1. Co<sub>3</sub>Si (space group P6<sub>3</sub>/mmc, hexagonal), Co-site Hf, 1 in 18: r2SCAN substitution energy 0.08 eV
2. YCu<sub>3</sub>Al<sub>2</sub> (space group Cmcm, orthorhombic), Y-site La, 1 in 4: vdW-DF2 (remark: doubtful: it includes the strain energy of another functional's geometry) substitution energy -0.26 eV
3. ordered Ga<sub>0.25</sub>Al<sub>0.75</sub>Sb (space group Amm2, orthorhombic), Sb-site As (next to 4 Al), 1 in 16: PET-MAD-S 1.6+D3(BJ) (machine-learned potential) substitution energy -0.60 eV
4. KLi<sub>6</sub>BiO<sub>6</sub> (space group R-3m, rhombohedral), Bi-site Si, 1 in 4: HSE06 (remark: doubtful: it includes the strain energy of another functional's geometry) substitution energy -2.28 eV